First-principles data

compound	symmetry	case	functional	atomic volume [Å^3/atom]
As2 In3 N1	P3m1	+1% biaxial strain in the (10-10) plane	DFT-LDA	23.4
ordered PbGe₀.₅Sn₀.₅	R3̄m	-	r2SCAN meta-GGA	35.3
TiAl5	C2/m	-	DFT-LDA	15.7
Cu₃HgAl₈ intermetallic	Pm3̄m	-	GGA-PBEsol	16.7